Simulation summary

Compound & Space group & Case & Theory & Net moment [μB per atom] \\
\hline
chromium sulfide CrS & P63/mmc & lattice fixed to that of CrSe & r2SCAN+SOC & 2.00 \\